PdCuSn8 [C222] (+1.2% uniaxial strain along [100]) was studied in PW91, where its density of states N(E) averaged over approximately EF ± 0.2 eV equals 0.426 states/eV per atom. Pd [Fm-3m] (at 6 GPa) was studied in PBEsol, where its density of states N(E) averaged over approximately EF ± 0.2 eV equals 2.074 states/eV per atom and its average band velocity magnitude at EF equals 3.075 10⁵ m/s. Zr₂VRu₃Si₃ [Amm2] (uniaxially strained by -4.5% along [100]) was studied in PBEsol, where its density of states N(E) averaged over approximately EF ± 0.2 eV equals 0.803 states/eV per atom, its spin polarisation of the electronic states near the Fermi level equals 3.30 %, its E_strain equals 14.43 meV per atom and its uniaxial stress (+ tensile, − compressive) equals -6.385 GPa. Within PBEsol, SbIn [C2/m] is found to have a density of states N(E) averaged over approximately EF ± 0.2 eV of 0.518 states/eV per atom and an average band velocity magnitude at EF of 11.76 10⁵ m/s. TiVO₄ [Cmmm] (under uniaxial strain of -3% in the [001] direction, other dimensions fixed) was studied in PBEsol, where its density of states N(E) averaged over approximately EF ± 0.2 eV equals 0.441 states/eV per atom, its spin polarisation of the electronic states near the Fermi level equals 91.78 % and its maximum local spin moment equals 0.914 μB. Within PBE, MoN [P6₃/mmc] (cell parameters taken from NbN) is found to have a density of states N(E) averaged over approximately EF ± 0.2 eV of 0.912 states/eV per atom and an average band velocity magnitude at EF of 3.338 10⁵ m/s. Within PW91, InAl3C3 [P-6m2] (+1% uniaxial strain along [0001]) is found to have a density of states N(E) averaged over approximately EF ± 0.2 eV of 0.267 states/eV per atom. VSiCSn [R3m] was studied in rev-vdW-DF2, where its density of states N(E) averaged over approximately EF ± 0.2 eV equals 0.927 states/eV per atom, its spin polarisation of the electronic states near the Fermi level equals 8.97 % and its maximum local spin moment equals 1.681 μB.